Crystal; Symmetry; Theory; Formation enthalpy [eV/atom]
Cs₂CdF₄; No. 139; HSE06 hybrid DFT; -2.6